| crystal | symmetry | method | average nearest-neighbor distance at the 2-coordinate Ag site [Å] |
|---|---|---|---|
| AgAlS2 | C2 | PBEsol | 2.467 |